r2SCAN-D4/SMD//B3LYP-D4 with no outer waters run on aqueous conversion of [Mn(NH3)(H2O)6]²⁺ (pentagonal bipyramidal, sextet) to [Mn(NH3)(H2O)5]²⁺ (octahedral, sextet), liquid water as the balancing species (remark: not checked against measurements) finished: standard Gibbs energy difference (products − reactants) at 25 °C = -20.1 kJ mol⁻¹
ωB97M-V/SMD//B3LYP-D4 with no outer waters run on aqueous conversion of [Zr(OH)2(H2O)6]²⁺ (dodecahedral, singlet) to [Zr(OH)2(H2O)4]²⁺ (octahedral, singlet), liquid water as the balancing species (remark: not checked against measurements) finished: standard Gibbs energy difference (products − reactants) at 25 °C = -8.0 kJ mol⁻¹
LC-ωPBE-D3(BJ)/SMD//B3LYP-D4 with no outer waters run on the aqueous conversion of [Fe(H2PO2)(H2O)5]²⁺ (octahedral, sextet, ligand bound by 1 O) to [Fe(H3PO2)(OH)(H2O)4]²⁺ (octahedral, sextet, ligand bound by 1 O, protonated at O), balanced by liquid water; ligand, in any protonation state: hypophosphite (remark: not checked against measurements) finished: standard Gibbs energy difference (products − reactants) at 25 °C = 2.4 kJ mol⁻¹
ωB97M-V/SMD//B3LYP-D4 with no outer waters run on aqueous conversion of [NbO(H3SiO4)(OH)3(H2O)]⁻ (distorted octahedral, singlet, ligand bound by 1 O, protonated at O ×3) to [NbO(H3SiO4)(OH)3]⁻ (trigonal bipyramidal, singlet, ligand bound by 1 O, protonated at O ×3), balanced by liquid water; ligand, in any protonation state: silicate (remark: not checked against measurements) finished: standard Gibbs energy difference (products − reactants) at 25 °C = -5.4 kJ mol⁻¹
PBE0-D3(BJ)/SMD//B3LYP-D4 with no outer waters run on the aqueous conversion of [MoO2Cl2(OH)]²⁻ (trigonal bipyramidal, doublet) to [MoOCl2(OH)3]²⁻ (octahedral, doublet), balanced by liquid water (remark: not checked against measurements) finished: standard Gibbs energy difference (products − reactants) at 25 °C = 14.8 kJ mol⁻¹
LC-ωPBE-D3(BJ)/SMD//B3LYP-D4 with no outer waters run on aqueous conversion of [CrCl(H2O)4]⁺ (square pyramidal, quintet) to [CrCl(H2O)5]⁺ (octahedral, quintet), liquid water as the balancing species (remark: not checked against measurements) finished: standard Gibbs energy difference (products − reactants) at 25 °C = 6.5 kJ mol⁻¹
LC-ωPBE-D3(BJ)/SMD//B3LYP-D4 with no outer waters run on the aqueous conversion of [Hf(C3H2O4)(OH)4]²⁻ (octahedral, singlet, ligand bound by 2 carboxyl O) to [Hf(C3H2O4)(OH)4(H2O)]²⁻ (octahedral, singlet, ligand bound by 1 carboxyl O), balanced by liquid water; ligand, in any protonation state: malonate (remark: not checked against measurements) finished: standard Gibbs energy difference (products − reactants) at 25 °C = 39.1 kJ mol⁻¹
PBE0-D3(BJ)/SMD//B3LYP-D4 with no outer waters run on aqueous conversion of [Hf(C6H5O7)(OH)3]²⁻ (distorted octahedral, singlet, ligand bound by 1 alcohol OH and 2 carboxyl O, protonated at coordinated alcohol O) to [Hf(C6H5O7)(OH)3]²⁻ (octahedral, singlet, ligand bound by 1 alcohol O and 2 carboxyl O, protonated at carboxyl O), ligand, in any protonation state: citrate (remark: not checked against measurements) finished: standard Gibbs energy difference (products − reactants) at 25 °C = -0.9 kJ mol⁻¹